First-principles data

crystal	symmetry	system	method	remark	result
Si	Fd-3m	N on Si's site at the 90° Shockley partial, Burgers vector 1/6⟨112⟩, line along ⟨110⟩, glide plane (111), core structure: glide set, with the single-period reconstruction, one defect per 15.4 Å of line	HSE06 on r²SCAN geometries	not checked against measurements	most stable charge state at the dislocation core with the Fermi level at mid-gap 0.00 e; most stable charge state in the bulk with the Fermi level at mid-gap 0.00 e; Fermi level above the bulk VBM at which the defect at the core changes between charge states +1 and 0 0.43 eV; Fermi level above the bulk VBM at which the defect at the core changes between charge states 0 and -1 0.63 eV; ε(+1/0) − E_VBM in the bulk 0.45 eV; ε(0/-1) − E_VBM in the bulk 0.94 eV
Zn atom dissolved interstitially in amorphous La₂O₃	-	Fermi level at mid-gap	PBEsol on r²SCAN geometries	not checked against measurements; a learned potential made the glass	equilibrium charge state 2 e
Sn atom dissolved interstitially in amorphous Si₂N₂O	-	Fermi level at mid-gap	HSE06 on r²SCAN geometries	not checked against measurements; a learned potential made the glass; no lower charge was tried; the guest binds to a flaw of the glass in some cells	equilibrium charge state 0.00 e
extra Ni atom in amorphous SiOₓ with x = 1.5	-	Fermi level at mid-gap	DD-PBE0 on r²SCAN geometries	not checked against measurements; the glass is a bond-switching model	equilibrium charge state 0.00 e
an extra W atom in hydrogenated amorphous silicon carbonitride (SiCN:H) with 21% H	-	Fermi level at mid-gap	DD-PBE0 on r²SCAN geometries	not checked against measurements; the glass is a bond-switching model; no lower charge was tried; the guest binds to a flaw of the glass in some cells	equilibrium charge state 0.00 e
additional Be atom in porous low-k organosilicate (SiCOH) containing two CH3 groups for every three Si	-	Fermi level at mid-gap	PBEsol on r²SCAN geometries	not checked against measurements; the glass is a bond-switching model; no lower charge was tried	equilibrium charge state 0.00 e
Ir atom inserted into amorphous SiBCN containing 8% H	-	Fermi level at mid-gap	r²SCAN	not checked against measurements; the glass is a bond-switching model; no lower charge was tried; the guest binds to a flaw of the glass in some cells	equilibrium charge state -1 e
boron phosphide (BP)	F-43m	In_B substitutional defect at a 30° Shockley partial with P core, Burgers vector 1/6⟨112⟩, line along ⟨110⟩, glide plane (111), core structure: glide set, with its core atoms paired along the line, one defect per 12.8 Å of line	HSE06 on r²SCAN geometries	not checked against measurements	most stable charge state at the dislocation core with the Fermi level at mid-gap 0.00 e; most stable charge state in the bulk with the Fermi level at mid-gap 0.00 e; Fermi level above the bulk VBM at which the defect at the core changes between charge states 0 and -2 1.64 eV
silicon carbide (SiC)	P6₃mc	nitrogen interstitial at the 30-degree C-core basal-plane Shockley partial, 4H polytype, Burgers vector 1/3⟨1-100⟩, line along ⟨11-20⟩, glide plane (0001), core structure: glide set, with its core atoms paired along the line, one defect per 12.3 Å of line	HSE06 on r²SCAN geometries	not checked against measurements	most stable charge state at the dislocation core with the Fermi level at mid-gap 1 e; most stable charge state in the bulk with the Fermi level at mid-gap 0.00 e; Fermi level above the bulk VBM at which the defect at the core changes between charge states +1 and -1 1.80 eV; ε(+3/+1) − E_VBM in the bulk 0.67 eV; ε(+1/0) − E_VBM in the bulk 0.96 eV; ε(0/-1) − E_VBM in the bulk 1.99 eV
gallium antimonide (GaSb)	F-43m	silicon on the gallium sublattice at the Ga-core 90° Shockley partial dislocation, Burgers vector 1/6⟨112⟩, line along ⟨110⟩, glide plane (111), core structure: glide set, with the double-period reconstruction, one defect per 17.3 Å of line	HSE06 on r²SCAN geometries	not checked against measurements; an electronic state is unsure	most stable charge state at the dislocation core with the Fermi level at mid-gap 1 e; most stable charge state in the bulk with the Fermi level at mid-gap 1 e
Ni atom dissolved interstitially in amorphous In₂O₃	-	Fermi level at mid-gap	r²SCAN+rVV10 on r²SCAN geometries	not checked against measurements; a learned potential made the glass	equilibrium charge state 3 e
zinc oxide (ZnO)	P6₃mc	vacancy on the Zn site at an a+c threading mixed dislocation (TMD), Burgers vector 1/3⟨11-23⟩, line along [0001], glide plane (1-100), lowest core structure found, one defect per 10.4 Å of line	HSE06 on r²SCAN geometries	not checked against measurements	most stable charge state at the dislocation core with the Fermi level at mid-gap 0.00 e; most stable charge state in the bulk with the Fermi level at mid-gap -2 e; Fermi level above the bulk VBM at which the defect at the core changes between charge states 0 and -2 1.73 eV; ε(0/-1) − E_VBM in the bulk 0.66 eV; ε(-1/-2) − E_VBM in the bulk 0.91 eV
an extra Mg atom in amorphous Ta3N5	-	Fermi level at mid-gap	r²SCAN+rVV10 on r²SCAN geometries	not checked against measurements; a learned potential made the glass	equilibrium charge state 2 e
Nb atom dissolved interstitially in amorphous InGaZnO₄	-	Fermi level at mid-gap	r²SCAN	not checked against measurements; a learned potential made the glass; the cell was lower at charge +4, which isn't counted	equilibrium charge state 5 e
Co atom dissolved interstitially in amorphous AlN	-	Fermi level at mid-gap	PBEsol on r²SCAN geometries	not checked against measurements; a learned potential made the glass	equilibrium charge state 0.00 e
Al atom dissolved interstitially in amorphous GeSe₂	-	Fermi level at mid-gap	r²SCAN+rVV10 on r²SCAN geometries	not checked against measurements; a learned potential made the glass; the cell was lower at charge 0, which isn't counted; the guest binds to a flaw of the glass in some cells	equilibrium charge state 1 e